Calculated properties

According to r2SCAN, NbPtGe in P63mc, hexagonal (on the lattice of ZrPtGe) has a near-Fermi-level density of states (DOS, window half-width ≈ 0.2 eV) of 1.067 states/eV per atom, a Drude plasma energy ħω_p averaged over directions of 2.969 eV, a basal-plane Drude plasma energy ħω_p of 2.152 eV, a Drude plasma energy ħω_p along the c axis of 4.144 eV, a ρ0λ averaged over transport directions of 14.32 10⁻¹⁶ Ω m² and a ρ0λ within the basal plane of 23.44 10⁻¹⁶ Ω m².
At the HSE06 level, W7Ru in C2/m, monoclinic shows a near-Fermi-level density of states (DOS, window half-width ≈ 0.2 eV) of 0.540 states/eV per atom.